Calculated properties

| Formula | Case | Method | Remark | Total mass-weighted displacement, +2/0 [amu^½ Å] |
|---|---|---|---|---|
| an O vacancy near the interface of amorphous SiO2 on amorphous InGaZnO4 | 1.3 Å into the amorphous InGaZnO4 from interface 1, at a site bonded to 1 Ga + 2 In | HSE06 | one site in one model; one charge is only metastable; the glass itself may hold the carrier; not converged with the cell's size; a lower structure may be missing; this method missed its lab check; includes rebonding | 25.7 |